Calculated properties

formula & space group & case & functional & volume per atom [A^3/atom] \\
\hline
HfTa$_4$Ge$_3$B & P$\bar{3}$1m & no spin & PBE & 16 \\